Calculated properties

With DFT (PBEsol), we obtain for the (010) surface of La2NiAgZn (P21/m) (4.5 Å film) a surface formation energy of 1.1 J/m².

With hybrid DFT (HSE06), we obtain for IrSrSi (100) (P4/nmm) (6.1 Å film) (remark: doubtful: it includes the strain energy of another functional's geometry) a surface formation energy of 1.2 J/m².

With PET-OMat-S+D3(BJ) (machine-learned potential), we obtain for the (10-10) surface of Rb2LiCrBr6 (P-3m1) (6.3 Å film) a surface formation energy of 0.2 J/m².

With r2SCAN+rVV10, we obtain for the (010) surface of Pb2SnSe3 (Cmmm) (9.1 Å film) (remark: doubtful: it includes the strain energy of another functional's geometry) a surface formation energy of 0.4 J/m².

With PET-OMat-S (machine-learned potential), we obtain for AgScSrSSe₂ (110) (Cmcm) (3.8 Å film) a surface formation energy of 0.5 J/m².

With r2SCAN+D3(BJ)+SOC, we obtain for InIr₂Hf (100) (I4/mmm) (6.4 Å film) (remark: doubtful: it includes the strain energy of another functional's geometry) a surface formation energy of 2.5 J/m².

Calculations on CoMo₂B₂ (100) (Immm) (6.3 Å film) with MACE-MPA-0 (machine-learned potential) yield a surface formation energy of 3.7 J/m².

Calculations on Ni₃Ge₄ (001) (C2/m) (9.3 Å film) with hybrid DFT (HSE06) (remark: doubtful: it includes the strain energy of another functional's geometry) yield a surface formation energy of 1.2 J/m².

With r2SCAN+rVV10, we obtain for inverse Heusler CoFe₂Ge (110) (8.0 Å film) a surface formation energy of 2.2 J/m².

Calculations on the (100) surface of BaMg2AgSi (I4mm) (4.5 Å film) with hybrid DFT (HSE06) (remark: doubtful: it includes the strain energy of another functional's geometry) yield a surface formation energy of 0.7 J/m².

With DFT (PBEsol), we obtain for AlNiPdHf (112̄0) (P6̄m2) (8.3 Å film) a surface formation energy of 2.1 J/m².

With vdW-DF, we obtain for sodium ozonide (010) (Imm2) (16.2 Å film) (remark: doubtful: it includes the strain energy of another functional's geometry) a surface formation energy of 0.7 J/m².

With DFT (PBEsol), we obtain for HgNaRb₂F₆ (100) (I4/m) (6.1 Å film) a surface formation energy of 0.3 J/m².

With DFT (r2SCAN), we obtain for Ni₄LaGe₂ (101) (I4/mcm) (7.8 Å film) a surface formation energy of 1.5 J/m².

Calculations on SnGaPt₂Ca (100) (P4/nmm) (8.5 Å film) with r2SCAN+SOC (remark: doubtful: it includes the strain energy of another functional's geometry) yield a surface formation energy of 0.9 J/m².

With r2SCAN+SOC, we obtain for Nb₆Ti₂Zr (110) (C2/m) (8.3 Å film) a surface formation energy of 2.3 J/m².